| Crystal | Case | Functional | Remark | Result |
|---|---|---|---|---|
| polar orthorhombic (Pca21) HfO₂ with Mg on 3.12% of the cation sites and W on 3.12% of the cation sites | stress-free, one Hf₃₀MgWO₆₄ SQS, monodomain, 1 = long axis, 3 = polarization direction with fluorite as the nonpolar reference | HSE | not checked against measurements | piezoelectric charge constant d33 -1.7 pm/V; piezoelectric charge constant d31 -6.4 pm/V; piezoelectric charge constant d32 -1.3 pm/V; piezoelectric charge constant d15 -4.8 pm/V; piezoelectric charge constant d24 5.5 pm/V; effective piezoelectric coefficient d33,f of a clamped film along c -3.55 pm/V |
| polar orthorhombic (Pca21) Hf₀.₅Zr₀.₅O₂ with Si on 3.12% of the cation sites and Ce on 3.12% of the cation sites | stress-free, one Hf₁₅Zr₁₅SiCeO₆₄ SQS, monodomain, 1 = long axis, 3 = polarization direction with fluorite as the nonpolar reference | HSE | not checked against measurements | piezoelectric charge constant d33 -1.1 pm/V; piezoelectric charge constant d31 -4.1 pm/V; piezoelectric charge constant d32 -2.1 pm/V; piezoelectric charge constant d15 -2.8 pm/V; piezoelectric charge constant d24 7.6 pm/V; effective piezoelectric coefficient d33,f of a clamped film along c -3.00 pm/V |
| wurtzite ZnO with Li on 16.7% of the cation sites and Ga on 16.7% of the cation sites | stress-free, one quasi-random Zn32Li8Ga8O48 cell, single domain | GGA-PBEsol | the same calculation in r2SCAN+rVV10 missed its lab check | piezoelectric charge constant d33 12.7 pm/V; piezoelectric charge constant d31 -6.0 pm/V; piezoelectric charge constant d15 -12.9 pm/V; effective piezoelectric coefficient d33,f of a clamped film along c 7.04 pm/V |
| polar orthorhombic (Pca21) ZrO2 with Mg on 3.12% of the cation sites, compensating vacancies on 1.56% of the O sites and uncompensated vacancies on 1.56% of the O sites | stress-free, one quasi-random Zr31MgO62 cell, single domain, axis 1 the long one and 3 along the polarization as counted from fluorite | LDA | not checked against measurements | piezoelectric charge constant d33 -4.2 pm/V; piezoelectric charge constant d31 0.5 pm/V; piezoelectric charge constant d32 -2.9 pm/V; piezoelectric charge constant d15 -1.3 pm/V; piezoelectric charge constant d24 10.9 pm/V; effective piezoelectric coefficient d33,f of a clamped film along c -5.06 pm/V |
| polar orthorhombic (Pca21) Hf₀.₅Zr₀.₅O₂ with Na on 6.25% of the cation sites and compensating vacancies on 4.69% of the O sites | stress-free, one Hf₁₅Zr₁₅Na₂O₆₁ SQS, monodomain, 1 = long axis, 3 = polarization direction with fluorite as the nonpolar reference | GGA-PBEsol | not checked against measurements | piezoelectric charge constant d33 -1.3 pm/V; piezoelectric charge constant d31 4.4 pm/V; piezoelectric charge constant d32 -5.2 pm/V; piezoelectric charge constant d15 3.0 pm/V; piezoelectric charge constant d24 11.8 pm/V; effective piezoelectric coefficient d33,f of a clamped film along c -1.82 pm/V |
| polar orthorhombic (Pca21) Hf₀.₅Zr₀.₅O₂ with Sc on 6.25% of the cation sites and P on 6.25% of the cation sites | stress-free, one Hf₁₄Zr₁₄Sc₂P₂O₆₄ SQS, monodomain, 1 = long axis, 3 = polarization direction with fluorite as the nonpolar reference | r²SCAN+rVV10 | not checked against measurements; uncertain, as one strain is very soft; linear only in small strains; functionals disagree widely | piezoelectric charge constant d33 0.5 pm/V |
| polar orthorhombic (Pca21) HfO₂ with Si on 6.25% of the cation sites and Ti on 6.25% of the cation sites | stress-free, one Hf₂₈Si₂Ti₂O₆₄ SQS, monodomain, 1 = long axis, 3 = polarization direction with fluorite as the nonpolar reference | r²SCAN | not checked against measurements; the polar phase is strongly distorted; uncertain, as one strain is very soft | piezoelectric charge constant d33 -10.7 pm/V; piezoelectric charge constant d31 -22.3 pm/V; piezoelectric charge constant d32 7.3 pm/V; piezoelectric charge constant d15 -18.0 pm/V; piezoelectric charge constant d24 7.6 pm/V |
| polar orthorhombic (Pca21) Hf₀.₇₅Zr₀.₂₅O₂ with Ca on 6.25% of the cation sites and compensating vacancies on 3.12% of the O sites | stress-free, one Hf₂₃Zr₇Ca₂O₆₂ SQS, monodomain, 1 = long axis, 3 = polarization direction with fluorite as the nonpolar reference | HSE | not checked against measurements | piezoelectric charge constant d33 -1.1 pm/V; piezoelectric charge constant d31 -2.5 pm/V; piezoelectric charge constant d32 -2.4 pm/V; piezoelectric charge constant d15 -3.2 pm/V; piezoelectric charge constant d24 5.4 pm/V; effective piezoelectric coefficient d33,f of a clamped film along c -2.58 pm/V |
| aluminum-substituted ZrO₂ in the polar oIII phase (Pca2_1, 12.5 cat.% dopant aggregated on neighboring cation sites, compensated by V_O on 3.12% of the O sublattice) | σ = 0, Zr₂₈Al₄O₆₂ simulation cell, monodomain, direction 1 = longest axis, direction 3 = +P defined from the fluorite structure | r²SCAN | not checked against measurements; uncertain, as one strain is very soft | piezoelectric charge constant d33 -6.2 pm/V; piezoelectric charge constant d31 -5.9 pm/V; piezoelectric charge constant d32 -6.8 pm/V; piezoelectric charge constant d15 -2.9 pm/V; piezoelectric charge constant d24 8.1 pm/V |
| polar orthorhombic (Pca21) HfO2 with La on 12.5% of the cation sites and compensating vacancies on 3.12% of the O sites, with the dopants filling adjacent cation planes in turn, normal to the polar phase's b axis | stress-free, Hf28La4O62 cell, single domain, axis 1 the long one and 3 along the polarization as counted from fluorite | r²SCAN | not checked against measurements | piezoelectric charge constant d33 -2.3 pm/V; piezoelectric charge constant d31 -4.3 pm/V; piezoelectric charge constant d32 -2.4 pm/V; piezoelectric charge constant d15 -4.9 pm/V; piezoelectric charge constant d24 4.5 pm/V; effective piezoelectric coefficient d33,f of a clamped film along c -4.28 pm/V |
| polar orthorhombic (Pca21) ZrO₂ with Ca on 6.25% of the cation sites and Nb on 12.5% of the cation sites | stress-free, one Zr₂₆Nb₄Ca₂O₆₄ SQS, monodomain, 1 = long axis, 3 = polarization direction with fluorite as the nonpolar reference | LDA | not checked against measurements | piezoelectric charge constant d33 -2.1 pm/V; piezoelectric charge constant d31 -1.4 pm/V; piezoelectric charge constant d32 -3.1 pm/V; piezoelectric charge constant d15 -1.0 pm/V; piezoelectric charge constant d24 12.4 pm/V; effective piezoelectric coefficient d33,f of a clamped film along c -3.72 pm/V |
| Sr/Ti co-substituted wurtzite GaN with cation-site fractions of 25% Sr and 25% Ti | fully relaxed, single Ga₂₄Sr₁₂Ti₁₂N₄₈ SQS, single domain | r²SCAN | the same calculation in r2SCAN+rVV10 missed its lab check | piezoelectric charge constant d33 9.1 pm/V; piezoelectric charge constant d31 -3.7 pm/V; piezoelectric charge constant d15 -4.2 pm/V; effective piezoelectric coefficient d33,f of a clamped film along c 5.52 pm/V |